cubic K (Im-3m, No. 229), (110) surface, 14.9-Å-thick slab | PBEsol (remark: doubtful: it includes the strain energy of another functional's geometry) | surface energy 0.1 J/m2; vs lab value: K (Im-3m): mean surface energy = 0.12 J/m²
orthorhombic Si<sub>6</sub>Ta<sub>2</sub>W (C222, No. 21), (001) surface, 19.6-Å-thick slab | r²SCAN (remark: doubtful: it includes the strain energy of another functional's geometry) | surface energy 2.3 J/m2
tetragonal InN<sub>4</sub>Sc<sub>2</sub>Y (I-4m2, No. 119), (100) surface, 4.6-Å-thick slab | PET-MAD-S 1.6+D3(BJ) (machine-learned potential) | surface energy 1.3 J/m2
trigonal Cd<sub>3</sub>Se<sub>2</sub>Te (P3m1, No. 156), (11-20) surface, 8.8-Å-thick slab | PBE (remark: doubtful: it includes the strain energy of another functional's geometry) | surface energy 0.3 J/m2
rhombohedral ordered Mg<sub>0.75</sub>Zn<sub>0.25</sub>S (R-3m, No. 166), (11-20) surface, 7.3-Å-thick slab | PBEsol+D3 (remark: doubtful: it includes the strain energy of another functional's geometry) | surface energy 1.2 J/m2
tetragonal O<sub>6</sub>Sr<sub>2</sub>TiZr (I4/m, No. 87), (100) surface, 5.7-Å-thick slab | vdW-DF-C09 (remark: doubtful: it includes the strain energy of another functional's geometry) | surface energy 1.3 J/m2
monoclinic As<sub>6</sub>GaIn<sub>5</sub> (Cm, No. 8), (010) surface, 19.5-Å-thick slab | LDA (remark: doubtful: it includes the strain energy of another functional's geometry) | surface energy 0.7 J/m2
low quartz (O<sub>2</sub>Si), (0001) surface, 16.4-Å-thick slab | SCAN (remark: doubtful: it includes the strain energy of another functional's geometry) | surface energy 2.5 J/m2; vs lab value: O2Si (quartz, P3121): mean surface energy = 0.78 J/m² (powder)
rhombohedral BiNi<sub>2</sub>SbY<sub>2</sub> (R3m, No. 160), (11-20) surface, 9.1-Å-thick slab | BLYP (remark: doubtful: it includes the strain energy of another functional's geometry) | surface energy 1.0 J/m2
C54-Si<sub>2</sub>Ti, (001) surface, 10.6-Å-thick slab | BLYP (remark: doubtful: it includes the strain energy of another functional's geometry) | surface energy 1.3 J/m2
antifluorite PRh<sub>2</sub>, (111) surface, 15.8-Å-thick slab | PET-OMAD-S (machine-learned potential) | surface energy 1.9 J/m2
trigonal As<sub>2</sub>Cd<sub>2</sub>Eu (P-3m1, No. 164), (0001) surface, 21.8-Å-thick slab | PBEsol (remark: doubtful: it includes the strain energy of another functional's geometry) | surface energy 0.5 J/m2
B31 MnP, (001) surface, 11.7-Å-thick slab | r²SCAN (remark: doubtful: it includes the strain energy of another functional's geometry) | surface energy 1.6 J/m2
L12 Fe3Ni (Pm-3m), (111) surface, 6.2 Å film | PBE | surface energy 2.1 J/m2
cubic CoCu<sub>3</sub> (Pm-3m, No. 221), (111) surface, 6.1-Å-thick slab | PBEsol | surface energy 1.8 J/m2
Ti2Cu (I4/mmm), (001) surface, 5.3 Å film | PBEsol | surface energy 2.8 J/m2